Simulation summary

## fluorinated α-Al2O3(0001), with 10.2 F per nm², ligand transfer F* + BCl3 → Cl* + BFCl2, which hands Cl to a top Al atom (originally bonded to 2 O and 2 F), 1.37 nm² cell
rev-vdW-DF2//r2SCAN+rVV10 results
remark: not checked against measurements; the starting site has a lower form
energy of the most strongly bound state found (relative to the separated reactants): -0.69 eV
reaction energy (from the most strongly bound state found to the separated products): 0.34 eV